Simulation summary

formula & case & theory & remark & result \\
\hline
beta-Ga2O3 (010) (clean surface) & surface Ga atom (bonded to 3 O, and to C of the adsorbate; 0.1 Å above the adsorbate-free surface's top heavy atom; one of 2 alike) beside reacted AlEt3 (split into C4H10Al (on Ga and O) and C2H5 (on Ga)), coverage 0.73 per nm² & r2SCAN on r2SCAN+rVV10 geometries & the surface is metastable, as it has a lower form; other products may be lower & Bader charge of Ga (ground state) 1.67 e; Bader charge of Ga (with the core hole, counting its charge) 2.02 e; range of the initial-state Ga 2p3/2 shifts over the like atoms (highest less lowest) 0.10 eV \\
clean (110)-oriented In0.5Ga0.5As surface & surface Ga atom (bonded to 3 As, and to N of the adsorbate; 0.5 Å below the adsorbate-free surface's top heavy atom) beside intact adsorbed pyridine, coverage 0.69 per nm² & r2SCAN on r2SCAN+rVV10 geometries & the alloy is an ordered stand-in & Bader charge of Ga (ground state) 0.84 e; Bader charge of Ga (with the core hole, counting its charge) 0.81 e \\